Calculated properties

Zn2(SeO3)Cl2 (P21/c) by HSE => calculated band gap 5.67 eV